## Cd2ZnSe3 in I-4m2, tetragonal, biaxially strained by +2% in the (001) plane
PET-OMat-S (machine-learned potential) results
energy relative to the unstrained cell: 3.297 meV/atom
mean in-plane stress, positive in tension: 0.937 GPa

## AgInW2O8 in P2/c, -0.8% biaxial strain in the (001) plane
PBEsol results
energy relative to the unstrained cell: 1.149 meV/atom
mean in-plane stress, positive in tension: -1.394 GPa

## Cs3TiF7 in P4/mbm, tetragonal, +2.4% (001) biaxial strain, out-of-plane dimension fixed
PBE results
energy relative to the unstrained cell: 2.656 meV/atom
mean in-plane stress, positive in tension: 0.784 GPa

## Mn5FeSn2 in Amm2, orthorhombic, uniaxial [010] strain of -2%
PET-OMat-S (machine-learned potential) results
energy relative to the unstrained cell: 3.724 meV/atom
uniaxial stress, positive in tension: -4.651 GPa

## WO3 in P4/nmm, +1.6% biaxial strain in the (001) plane
LDA results
energy relative to the unstrained cell: 9.926 meV/atom
mean in-plane stress, positive in tension: 7.887 GPa

## stishovite (SiO2), +3% axial strain along [100] at fixed cross-section
PBEsol results
energy relative to the unstrained cell: 8.361 meV/atom
uniaxial stress, positive in tension: 11.69 GPa

## InGa2P3 in Imm2, orthorhombic, biaxially strained by +2% in the (001) plane
PBEsol results
energy relative to the unstrained cell: 6.062 meV/atom
mean in-plane stress, positive in tension: 2.248 GPa

## Bi4Te3SSe2 in Pm, monoclinic, uniaxial [001] strain of -2%
PET-MAD-S 1.6+D3(BJ) (machine-learned potential) results
energy relative to the unstrained cell: 0.989 meV/atom
uniaxial stress, positive in tension: -0.523 GPa

## FeB-type ZrSi, biaxially strained by +1.5% in the (010) plane
PET-OMAD-S (machine-learned potential) results
energy relative to the unstrained cell: 5.831 meV/atom
mean in-plane stress, positive in tension: 3.468 GPa

## zinc-blende ZnS in F-43m, cubic, biaxially strained by +2.4% in the (001) plane
PET-OMat-S+D3(BJ) (machine-learned potential) results
energy relative to the unstrained cell: 5.987 meV/atom
mean in-plane stress, positive in tension: 2.013 GPa

## cubic Ba2BiTaO6 in Fm-3m, cubic, biaxially strained by +1% in the (110) plane
PBEsol results
energy relative to the unstrained cell: 1.896 meV/atom
mean in-plane stress, positive in tension: 2.038 GPa

## HfZrSe6, sheet, isotropic in-plane strain of +3%
PET-OMAD-S (machine-learned potential) results
energy relative to the unstrained cell: 13.09 meV/atom
mean in-plane stress, positive in tension: 2.689 N/m

## Ga2AlAs3 in P3m1, trigonal, biaxially strained by -2.4% in the (10-10) plane
LDA results
energy relative to the unstrained cell: 12.84 meV/atom
mean in-plane stress, positive in tension: -3.945 GPa

## Ti2GeSi3 in C222, orthorhombic, +3.6% shear, axes [010] and [001]
MACE-MPA-0 (machine-learned potential) results
energy relative to the unstrained cell: 3.735 meV/atom
shear stress: 2.216 GPa

## γ-Ca2SiO4 in Pnma, -4.5% biaxial strain in the (001) plane
CHGNet 0.3.0 (machine-learned potential) results
energy relative to the unstrained cell: 23.83 meV/atom
mean in-plane stress, positive in tension: -6.302 GPa

## W2MoSi6 in C222, -0.8% biaxial strain in the (100) plane
PBEsol results
energy relative to the unstrained cell: 2.969 meV/atom
mean in-plane stress, positive in tension: -4.434 GPa

## Sn2Ge3Si3 in Cm, monoclinic, uniaxial [100] strain of +1%
PET-MAD-S 1.6 (machine-learned potential) results
energy relative to the unstrained cell: 0.798 meV/atom
uniaxial stress, positive in tension: 1.060 GPa

## monoclinic ZrO2 in P21/c, +1.5% biaxial strain in the (001) plane
rigid-ion Morse (force field) results
energy relative to the unstrained cell: 8.764 meV/atom
mean in-plane stress, positive in tension: 7.848 GPa

## SnSSe in P2/m, monoclinic, uniaxial [001] strain of +3%
SevenNet-l3i5+D3(BJ) (machine-learned potential) results
energy relative to the unstrained cell: 5.040 meV/atom
uniaxial stress, positive in tension: 2.173 GPa

## PbGe2Se3 in P-3m1, -0.8% biaxial strain in the (0001) plane
PBEsol results
energy relative to the unstrained cell: 0.983 meV/atom
mean in-plane stress, positive in tension: -0.786 GPa

## Hf2Zr3CN4 in R-3m, rhombohedral, biaxially strained by -1% in the (0001) plane
PET-MAD-S 1.6 (machine-learned potential) results
energy relative to the unstrained cell: 3.013 meV/atom
mean in-plane stress, positive in tension: -4.018 GPa

## trigonal Te in P3121, +1.5% biaxial strain in the (11-20) plane
LDA results
energy relative to the unstrained cell: 3.763 meV/atom
mean in-plane stress, positive in tension: 1.211 GPa

## Ge5SiN8 in F-43m, cubic, biaxially strained by -1% in the (001) plane
PET-OMat-S (machine-learned potential) results
energy relative to the unstrained cell: 2.640 meV/atom
mean in-plane stress, positive in tension: -4.302 GPa

## InGa6AlN8 in P-42m, tetragonal, biaxially strained by -2.4% in the (001) plane
MACE-MPA-0+D3(BJ) (machine-learned potential) results
energy relative to the unstrained cell: 9.185 meV/atom
mean in-plane stress, positive in tension: -5.329 GPa